GFN1-xTB (tight binding) gives hexagonal boron nitride (-2% strain applied along the [11-20] axis) an electron effective mass of 0.71 m_0.
PBEsol predicts that triclinic TaSbO5 (space group P1) (ordered, space group P1, 67% unlike pairs) has a formation energy from the elements of -2.1 eV/atom.
SevenNet-l3i5 (machine-learned potential) predicts that tetragonal cobalt fluoride (CoF2) (space group P42/mnm) has a lowest zone-center optical phonon frequency (negative if imaginary) of 57.49 1/cm.
rVV10 predicts that hexagonal SnYPI2 (space group P-6m2) (at 6 GPa) (remark: doubtful) has an electronic DOS in a window of about ±0.2 eV centered on the Fermi energy of 0.215 states/eV per atom.
HSE06@PBE gives an isolated sheet of Bi2PbTe4 a calculated band gap of 1.3 eV.
rev-vdW-DF2 predicts that trigonal MoSSe (space group P-3m1) ((0001)-plane biaxial strain: -4.5%) has a lowest zone-center optical phonon frequency (negative if imaginary) of 24.97 1/cm.
PBE gives orthorhombic MoW2Si6 (space group C222) ((100)-plane biaxial strain: +1.6%) a calculated band gap of 0.0 eV.
PBEsol gives orthorhombic Pb4SSe3 (space group Pmmm) (remark: doubtful: the gap is so narrow that the bands may be crossed or inverted) a calculated band gap of 0.1 eV.